{"compound": "In4CaNa15O9F11", "space_group": "R3m", "method": "DFT (r2SCAN)", "volume [Å³/atom]": 12}
{"compound": "AgBS2", "space_group": "I-42d", "method": "DFT (r2SCAN)", "shear modulus [GPa]": 26, "Young's modulus [GPa]": 73}
{"compound": "silicon(IV) oxide", "space_group": "P3_121", "method": "hybrid DFT (HSE06)", "theoretical band gap [eV]": 7.9, "measured": "band gap 9.0 eV (quartz, approximate)"}
{"compound": "CdTi3C2 MAX phase", "method": "DFT (r2SCAN)", "volume [Å³/atom]": 13}
{"compound": "BAsO3", "space_group": "R3", "method": "diffusion Monte Carlo on cohesion (with LDA's fixed nodes, against r²SCAN+rVV10)", "correction by diffusion Monte Carlo to the cohesive energy [eV per atom]": -0.15}
{"compound": "Pd13Ni3Te2", "space_group": "C2/m", "method": "DFT (PBEsol)", "shear modulus [GPa]": 40, "Young's modulus [GPa]": 111}
{"compound": "paraelectric barium aluminum oxide", "method": "SCAN", "density [g/cm³]": 4.09, "measured": "BaAl2O4 (P63): density 3.99 g/cm³"}
{"compound": "AlIn2AsP2", "space_group": "R-3m", "method": "r²SCAN+rVV10", "theoretical band gap [eV]": 0.0}